| Formula | Space group | Method | Remark | Energy of formation [eV/atom] |
|---|---|---|---|---|
| monoclinic Cd2Zn4STe5 | Cm | MS0 | doubtful: it includes the strain energy of another functional's geometry | -0.47 |
| triclinic Ag3AuAl4S2Te6 | P1 | GGA-PBEsol | - | -0.37 |
| monoclinic Ba2LaTaO6 | C2/m | MS0 | - | -3.30 |
| monoclinic Cs2Tl3IBr4 | Cm | optB88-vdW | doubtful: it includes the strain energy of another functional's geometry | -1.54 |
| rhombohedral Fe6MnCo2 | R-3 | HSE06 | doubtful | -0.11 |
| monoclinic Au3InSbBi | P21/m | HSE06 | doubtful: it includes the strain energy of another functional's geometry | -0.03 |
| tetragonal BaAlSiF | P4/nmm | LDA | doubtful: it includes the strain energy of another functional's geometry | -1.77 |
| orthorhombic Sr2LaMg3Pd6Hg3 | F222 | HSE06 | doubtful: it includes the strain energy of another functional's geometry | -0.68 |
| tetragonal Sc4RuZn | P4/mmm | r²SCAN | - | -0.38 |
| triclinic ordered SnGeSe1.75S1.25 | P1 | r²SCAN | doubtful: it includes the strain energy of another functional's geometry | -0.40 |
| Sc6As5Se | C2/m | HSE06 | - | -1.68 |
| tetragonal MgAg2Cu | I-4m2 | r²SCAN | - | -0.05 |
| YNiIn | P-62m | PET-OMat-S (machine-learned potential) | - | -0.53 |
| hexagonal BaNi3Zn2 | P6/mmm | r²SCAN | - | -0.10 |
| Au2Cu2Sn | P4/mbm | SG4 | doubtful: it includes the strain energy of another functional's geometry | -0.07 |
| monoclinic Ge2BiSb3Te8 | Pm | rev-vdW-DF2 | - | -0.14 |
| LuBiO4 | I41/a | HSE06 | - | -1.98 |
| tetragonal K2MgH4 | I4/mmm | PBEsol+D3(BJ) | doubtful: it includes the strain energy of another functional's geometry | -0.34 |
| orthorhombic V4Ni2Pd | Cmmm | HSE06 | - | -0.07 |
| hexagonal InCuGa2O4 | P-6m2 | GGA-PBEsol | - | -1.47 |
| hexagonal Mg3Y3Ir2Au | P-62m | MACE-MPA-0 (machine-learned potential) | - | -0.69 |
| monoclinic Ba2SrWO6 | C2/m | WC | doubtful: it includes the strain energy of another functional's geometry | -2.94 |
| orthorhombic ordered Cs2La2Bi2Se0.5S0.5 | Cmmm | HSE06 | doubtful: it includes the strain energy of another functional's geometry | -1.19 |
| tetragonal Cs2TcFCl5 | I4mm | PET-MAD-S 1.6 (machine-learned potential) | - | -1.73 |
| tetragonal CoRhNi4Si6 | I4/mmm | RPA@r²SCAN | - | -0.19 |
| monoclinic ordered Cd0.6Zn0.4Te0.6Se0.4 | Cm | WC | - | -0.39 |
| NbMo2 | Fd-3m | optB88-vdW | doubtful: it includes the strain energy of another functional's geometry | 0.11 |
| hexagonal MgCu6Zn6 | P6/mmm | BEEF-vdW | doubtful: it includes the strain energy of another functional's geometry | -0.05 |
| trigonal ordered Mg0.5Zn0.5S | P3m1 | mBEEF | doubtful: it includes the strain energy of another functional's geometry | -1.25 |
| Sn3Mg2Se2Te3 | Immm | r²SCAN | - | -0.62 |
| tetragonal Pd3NiCu2 | P4/mmm | PET-OMat-S (machine-learned potential) | - | -0.06 |
| monoclinic CoPtIr2Ge2Si6 | Pm | vdW-DF | doubtful: it includes the strain energy of another functional's geometry | -0.17 |